Computed values

formula; system; functional; remark; highest occupied eigenvalue aligned to the electrostatic vacuum potential on the atom's side [eV]; lowest unoccupied level relative to vacuum on the atom side [eV]
one Li atom on free-standing pristine monolayer GaS; where it lands, in a periodic sheet of 64 atoms; r²SCAN+rVV10; the spin state depends on the k-mesh; -3.26; -3.14